First-principles data

crystal; case; functional; remark; result
amorphous oxide of In and Ga in the atomic ratio 1:5; "In atom (bonded to 5 O and 1 H; to 6 O without the defect; 2.01 Å from the defect) at an O vacancy holding one H (charge +1; as H on metal; the missing O was bonded to 1 In and 2 Ga; nearest metals Ga at 2.0 Å, In at 2.1 Å, Ga at 3.0 Å, Ga at 3.1 Å and Ga at 3.6 Å)"; HSE06 on r2SCAN geometries; "such values missed their lab check, which had only other elements; a learned potential made the glass"; ¹¹⁵In quadrupolar coupling constant C_Q 219 MHz
amorphous indium gallium zinc oxide with an atomic ratio of In:Ga:Zn = 3:1:1; "In atom (bonded to 5 O; 3.04 Å from the defect) at interstitial H (charge +1; as a hydroxyl; nearest metals Zn at 2.3 Å, In at 2.6 Å, In at 2.6 Å, In at 2.6 Å and In at 3.0 Å)"; DFT (r2SCAN); "such values missed their lab check, which had only other elements; a learned potential made the glass; the structure isn't a minimum in HSE06; includes a lasting rearrangement of the glass"; "¹¹⁵In quadrupolar coupling constant C_Q -217 MHz; asymmetry ηQ of the quadrupole coupling tensor 0.54"
amorphous oxide of In and Zn in the atomic ratio 1:2; "In atom (bonded to 6 O; 3.48 Å from the defect) at an O vacancy holding one H (charge +1; as H on metal; the missing O was bonded to 4 Zn; nearest metals Zn at 1.9 Å, Zn at 1.9 Å, Zn at 2.4 Å, Zn at 3.1 Å and Zn at 3.2 Å)"; HSE06 on r2SCAN geometries; "such values missed their lab check, which had only other elements; a learned potential made the glass; the sign means little, as η is near 1"; ¹¹⁵In quadrupolar coupling constant C_Q -199 MHz
amorphous oxide of In and Ga in the atomic ratio 2:1; In atom (bonded to 6 O at 2.12 to 2.65 Å), defect-free, quenched sample 8; r2SCAN with semicore states; "such values missed their lab check, which had only other elements; a learned potential made the glass"; ¹¹⁵In quadrupolar coupling constant C_Q -285 MHz
amorphous indium gallium zinc oxide with an atomic ratio of In:Ga:Zn = 5:1:6; "In atom (with a share of the trapped electrons; neighbours O at 2.12, 2.15, 2.16, 2.22 and 2.52 Å; nearest metal Zn at 2.94 Å; 4.73 Å from the defect) at interstitial H (charge -1; as a hydroxyl; nearest metals In at 2.6 Å, In at 2.6 Å, In at 2.6 Å, Ga at 2.7 Å and Zn at 2.9 Å)"; LAK on r2SCAN geometries; "such values missed their lab check, which had only other elements; a learned potential made the glass; it may ionize in a larger cell; metals trap two of the electrons, and in HSE06 such forms are almost never as stable as charge +1; includes a lasting rearrangement of the glass"; "¹¹⁵In quadrupolar coupling constant C_Q 231 MHz; asymmetry ηQ of the quadrupole coupling tensor 0.72"
amorphous oxide of In and Zn in the atomic ratio 1:1; "In atom (bonded to 5 O and 1 H; to 6 O without the defect; 2.03 Å from the defect) at an O vacancy holding two H (charge +2; as one H on metal and a hydroxyl; the missing O was bonded to 3 In and 1 Zn; nearest metals Zn at 1.8 Å, In at 2.2 Å, In at 2.3 Å, In at 2.8 Å and In at 3.0 Å)"; LAK on r2SCAN geometries; "such values missed their lab check, which had only other elements; a learned potential made the glass"; ¹¹⁵In quadrupolar coupling constant C_Q 227 MHz
In2O3 in the amorphous phase; "In atom (bonded to 5 O; 3.23 Å from the defect) at an O vacancy holding two H (charge +2; as one H on metal and a hydroxyl; the missing O was bonded to 3 In; nearest metals In at 2.2 Å, In at 2.3 Å, In at 2.4 Å, In at 3.2 Å and In at 3.2 Å)"; LAK on r2SCAN geometries; "such values missed their lab check, which had only other elements; a learned potential made the glass"; ¹¹⁵In quadrupolar coupling constant C_Q -258 MHz
amorphous indium gallium zinc oxide with an atomic ratio of In:Ga:Zn = 5:1:3; In atom (bonded to 5 O at 2.14 to 2.16 Å), defect-free, quenched sample 5; r2SCAN with semicore states; "such values missed their lab check, which had only other elements; a learned potential made the glass"; ¹¹⁵In quadrupolar coupling constant C_Q 280 MHz
amorphous In-Ga oxide (In:Ga = 3:1); "In atom (bonded to 5 O; 3.37 Å from the defect) at interstitial H (charge +1; as a hydroxyl; nearest metals In at 2.6 Å, In at 2.6 Å, In at 2.6 Å, In at 2.8 Å and In at 3.2 Å)"; DFT (r2SCAN); "such values missed their lab check, which had only other elements; a learned potential made the glass; includes a lasting rearrangement of the glass"; "¹¹⁵In quadrupolar coupling constant C_Q 195 MHz; asymmetry ηQ of the quadrupole coupling tensor 0.57"
amorphous oxide of In and Ga in the atomic ratio 1:1; "In atom (bonded to 6 O; 2.66 Å from the defect) at an O vacancy (charge +2; the missing O was bonded to 1 In and 3 Ga; nearest metals Ga at 2.2 Å, Ga at 2.3 Å, Ga at 2.3 Å, In at 2.7 Å and Ga at 3.0 Å)"; LAK on r2SCAN geometries; "such values missed their lab check, which had only other elements; a learned potential made the glass"; ¹¹⁵In quadrupolar coupling constant C_Q 269 MHz
amorphous indium gallium zinc oxide with an atomic ratio of In:Ga:Zn = 1:1:2; "In atom (bonded to 5 O; to 6 O without the defect; 2.33 Å from the defect) at an O vacancy (charge +2; the missing O was bonded to 2 In and 2 Zn; nearest metals Zn at 2.3 Å, In at 2.3 Å, In at 2.3 Å, Zn at 2.8 Å and Zn at 3.2 Å)"; DFT (r2SCAN); "such values missed their lab check, which had only other elements; a learned potential made the glass"; "¹¹⁵In quadrupolar coupling constant C_Q 248 MHz; asymmetry ηQ of the quadrupole coupling tensor 0.37"
amorphous oxide of In and Zn in the atomic ratio 2:1; "In atom (bonded to 5 O; to 6 O without the defect; 3.94 Å from the defect) at an O vacancy (charge +2; the missing O was bonded to 3 In and 1 Zn; nearest metals In at 2.3 Å, Zn at 2.4 Å, In at 2.7 Å, In at 2.8 Å and In at 3.0 Å)"; HSE06 on r2SCAN geometries; "such values missed their lab check, which had only other elements; a learned potential made the glass; includes a lasting rearrangement of the glass"; ¹¹⁵In quadrupolar coupling constant C_Q 270 MHz